With PET-OMat-S (machine-learned potential), we obtain for Hf4PdAl in #97 a volume of 20.0 Å³/atom. When unstrained KNbO3 (Amm2) is measured, the density is 4.59 g/cm³ (298 K). Calculations on rhombohedral KNbO3 (uniaxial strain ε = +1.5% along [11-20]) with r2SCAN yield a cell parameter along the c axis of 6.971 Å, a ρ of 4.565 g/cm³, an avg. NN distance rNN of 2.067 Å, a min. O–1NN distance of 1.872 Å, a maximum first-shell O–neighbour separation r_max of 2.203 Å and an avg. transverse strain εT of -0.409 %. With HSE06, we obtain for La3Ni2Au2 in #12 a volume of 24.1 Å³/atom. With HISS+SOC, we obtain for Zn5Si in #189 (same cell size and shape as Cu5Si) a computed energy band gap of 0.00 eV.